With r2SCAN, we obtain for Sr2Hf3O8 [C2/m] a hole Fröhlich mass of 3.3 mₑ and an electron Fröhlich mass of 1.4 mₑ. Calculations on double perovskite Sr₂ScSbO₆ [P2₁/c] with r2SCAN yield a hole Fröhlich mass of 3.0 mₑ and an electron Fröhlich mass of 0.64 mₑ. Calculations on ZnAl₂GeN₄ [I4̄2m] with r2SCAN yield a hole Fröhlich mass of 1.4 mₑ and an electron Fröhlich mass of 0.28 mₑ. With r2SCAN, we obtain for BaSiO3 [R-3m] a hole Fröhlich mass of 2.0 mₑ and an electron Fröhlich mass of 0.44 mₑ. Calculations on Mg3ZnO4 [Cm] with r2SCAN yield a hole Fröhlich mass of 3.5 mₑ and an electron Fröhlich mass of 0.33 mₑ. With r2SCAN, we obtain for Li2HfF6 [P-31m] a hole Fröhlich mass of 5.5 mₑ and an electron Fröhlich mass of 5.4 mₑ. Calculations on TcP₃ [Pnma] with r2SCAN yield a hole Fröhlich mass of 0.86 mₑ and an electron Fröhlich mass of 0.84 mₑ. Calculations on indium disilicate (In₂Si₂O₇) [C2/m] with r2SCAN yield a hole Fröhlich mass of 5.8 mₑ and an electron Fröhlich mass of 0.38 mₑ. Calculations on ordered Ga₀.₂₅Al₀.₇₅Sb [P4̄3m] with r2SCAN yield a hole Fröhlich mass of 0.39 mₑ and an electron Fröhlich mass of 0.13 mₑ. Calculations on ordered Mg₀.₇₅Cd₀.₂₅Te [P4̄3m] with r2SCAN yield a hole Fröhlich mass of 0.92 mₑ and an electron Fröhlich mass of 0.19 mₑ. With r2SCAN, we obtain for copper(I) oxide (Cu₂O) [Pn3̄m] a hole Fröhlich mass of 1.1 mₑ and an electron Fröhlich mass of 0.93 mₑ. With r2SCAN, we obtain for AgCd2InS4 [I-42m] a hole Fröhlich mass of 0.68 mₑ and an electron Fröhlich mass of 0.15 mₑ. With r2SCAN, we obtain for TmAcW2N6 [C2/c] a hole Fröhlich mass of 1.1 mₑ and an electron Fröhlich mass of 1.6 mₑ. With r2SCAN, we obtain for orthorhombic MgGeN2 [Pna21] a hole Fröhlich mass of 1.4 mₑ and an electron Fröhlich mass of 0.26 mₑ. With r2SCAN, we obtain for wolframite InTaO4 [P2/c] a hole Fröhlich mass of 2.3 mₑ and an electron Fröhlich mass of 1.2 mₑ. Calculations on chalcopyrite AgAlSe2 [I-42d] with r2SCAN yield a hole Fröhlich mass of 0.80 mₑ and an electron Fröhlich mass of 0.16 mₑ. With r2SCAN, we obtain for MgGaAlTe₃Se [P1] a hole Fröhlich mass of 0.93 mₑ and an electron Fröhlich mass of 0.39 mₑ. With r2SCAN, we obtain for zinc orthovanadate (Zn₃V₂O₈) [C2/c] a hole Fröhlich mass of 3.1 mₑ and an electron Fröhlich mass of 3.5 mₑ. Calculations on PbTi₂O₅ [Pmmn] with r2SCAN yield a hole Fröhlich mass of 1.6 mₑ and an electron Fröhlich mass of 2.2 mₑ. Calculations on stannite silver zinc tin sulfide with r2SCAN yield a hole Fröhlich mass of 0.71 mₑ and an electron Fröhlich mass of 0.15 mₑ. Calculations on ordered GaAs₀.₇₅P₀.₂₅ [P4̄3m] with r2SCAN yield a hole Fröhlich mass of 0.39 mₑ and an electron Fröhlich mass of 0.072 mₑ. Calculations on InAlSb2 [I-42d] with r2SCAN yield a hole Fröhlich mass of 0.36 mₑ and an electron Fröhlich mass of 0.067 mₑ. With r2SCAN, we obtain for ferroelectric lithium tantalate a hole Fröhlich mass of 3.1 mₑ and an electron Fröhlich mass of 1.4 mₑ. With r2SCAN, we obtain for clinopyroxene magnesium metagermanate [C2/c] a hole Fröhlich mass of 2.7 mₑ and an electron Fröhlich mass of 0.38 mₑ. With r2SCAN, we obtain for ZnSnAsP [I212121] a hole Fröhlich mass of 0.44 mₑ and an electron Fröhlich mass of 0.060 mₑ. Calculations on hexagonal perovskite Ba₅Nb₄O₁₅ with r2SCAN yield a hole Fröhlich mass of 5.6 mₑ and an electron Fröhlich mass of 1.3 mₑ. Calculations on 4H-zinc sulphide with r2SCAN yield a hole Fröhlich mass of 0.92 mₑ and an electron Fröhlich mass of 0.20 mₑ. With r2SCAN, we obtain for Zn4Te3Se [P-43m] a hole Fröhlich mass of 0.52 mₑ and an electron Fröhlich mass of 0.13 mₑ. Calculations on ordered Mg₀.₅Cd₀.₅Te [P3m1] with r2SCAN yield a hole Fröhlich mass of 0.74 mₑ and an electron Fröhlich mass of 0.15 mₑ. With r2SCAN, we obtain for ordered CaSe₀.₅S₀.₅ [R3̄m] a hole Fröhlich mass of 0.65 mₑ and an electron Fröhlich mass of 0.46 mₑ. With r2SCAN, we obtain for copper aluminum telluride (CuAlTe₂) [I4̄2d] a hole Fröhlich mass of 0.50 mₑ and an electron Fröhlich mass of 0.17 mₑ. Calculations on MoO3 [Pna21] with r2SCAN yield a hole Fröhlich mass of 5.1 mₑ and an electron Fröhlich mass of 0.69 mₑ.